Computed values

1. (0001)-oriented hexagonal La₂O₃ with a hydroxylated surface carrying 10.0 OH sites per nm², F atom (bonded to 3 La of the surface) of reacted ClF3 (split into ClF2 (on La) and F (on La)), coverage 0.83 × 10¹⁴ cm⁻²: r2SCAN+rVV10 (remark: one of several forms of this termination; the surface is metastable, as it has a lower form; other products may be lower) minimum adsorbate–substrate bond length d(F–La) 2.42 Å, F-La bond length to surface (max) 2.63 Å, height above the topmost non-hydrogen atom of the adsorbate-free surface -0.8 Å